Calculated properties

| Formula | Symmetry | System | Method | Remark | Surface energy [J/m²] |
|---|---|---|---|---|---|
| titanium niobium nitride TiNb$_2$N | P4/nmm | (210)-oriented surface | r²SCAN | - | 2.05 |
| SrRhPtSn$_2$ intermetallic | P4/nmm | (111)-oriented surface | r²SCAN | - | 1.07 |
| yttrium titanium nitride Y$_4$TiN$_4$ | R-3m | (10-17)-oriented surface | r²SCAN | - | 0.99 |
| LaPd$_5$ intermetallic | P6/mmm | (10-12)-oriented surface | r²SCAN | - | 1.57 |
| Ba3Pb2S7 | P21/c | (101) surface | r2SCAN+rVV10 | perhaps lowered by a distortion | 0.44 |
| chalcopyrite CuInS$_2$ (101) | I-42d | - | r²SCAN | - | 0.53 |
| vanadium silicide V$_6$Si$_5$ | Ibam | (011)-oriented surface | r²SCAN | - | 2.32 |
| Ti3InC2 | P63/mmc | (10-10) surface | r²SCAN | - | 2.03 |